Simulation summary

We ran r²SCAN on Ni6SnTeSe(100) surface (I4mm) (3.7-Å-thick slab) and found that its electronic DOS in a window of about ±0.2 eV centered on the Fermi energy is 1.103 states/eV per atom.

We ran r²SCAN+D3(BJ) on the (100) surface of IrPd2Zn5 (I4/mmm) (7.8 Å film) (remark: doubtful) and found that its electronic DOS in a window of about ±0.2 eV centered on the Fermi energy is 0.416 states/eV per atom.